r2SCAN on r2SCAN+rVV10 geometries run on freestanding ZrO2 membrane with (011) faces and 4 cation layers, derived from the polar oIII polymorph (Pca2_1), polar axis c, 1×2 cell, with 1 × (O²⁻ added on the positive face and O²⁻ taken off on the negative face) per 76 Å² cell, faces named by its polarization as cut (remark: not checked against measurements; the film left that phase as it relaxed, and what it became depends on the search) finished: excess energy per surface area (mean of both faces, relative to the crystal) = 1.426 J/m², energy relative to the bulk monoclinic (P21/c) phase = 891.7 meV per cation, vacuum level at the polarization's positive face minus that at its negative face = 0.71 eV
LDA on r2SCAN+rVV10 geometries run on a free-standing (101) film of 3 cation layers cut from polar orthorhombic (Pca21) HfO2, polar axis c, bare, faces named by its polarization as cut (remark: not checked against measurements; the film left that phase as it relaxed, and what it became depends on the search) finished: excess energy per surface area (mean of both faces, relative to the crystal) = 1.890 J/m², energy relative to the bulk monoclinic (P21/c) phase = 1479.4 meV per cation, vacuum level at the polarization's positive face minus that at its negative face = 0.00 eV